First-principles data

1. Mg2SiO4 (magnesium orthosilicate) (space group P-3m1), In_Si center, 25% In: SOGGA11 (remark: doubtful: the moment doesn't fit the electron count, so bands are partly filled on this k-mesh) net spin magnetization integrated over the cell 0.890 μB, maximum atom-resolved spin moment 0.203 μB
2. ThCrS3 (thorium chromium sulfide) (space group Pnma), (001) surface, 8.8 Å film: HSE06 (remark: not the ground state; doubtful: it includes the strain energy of another functional's geometry) γ_surf 0.57 J/m^2
3. gamma′-tetracobalt nitride, P_N center, 1 in 8: LDA (remark: doubtful: it includes the strain energy of another functional's geometry) substitutional energy 1.04 eV
4. L12 Ni3Sn, Sn_Ni^{0} center, 32-atom cell, Sn-rich: PBEsol formation energy 1.28 eV